Calculated properties

According to PBEsol+D3(BJ), Mg4S2SeTe (Pm, #6) has a volume of 25.4 Å³/atom. At the vdW-DF2 level, Zr4TiNb3Ge4 (zirconium titanium niobium germanide) (I-42m, #121) shows a volume of 19.8 Å³/atom.